Simulation summary

A neutral Se vacancy (site 4 of 4) in HfZr3S4Se4 (P1) (24-atom cell, from the pure elements) was studied in rVV10 (remark: doubtful: it relaxed to a cell whose proportions differ from the given one's by over 8%), where its E_f equals 3.34 eV.